Calculated properties

rev-vdW-DF2 predicts that the band of the antisymmetric deformation of SiH3 bonded to Si (2 modes per cell) at the reacting site after the step Si2H6(g) → Si2H5* + H* (at two bonded surface atoms (bare Ge and bare Ge)) on otherwise H-passivated (110) surface of Si (cell covering 1.3 square nanometres) (remark: not checked against measurements; the product may have lower forms) has an IIR per cell (E ⊥ surface) of 50 km/mol.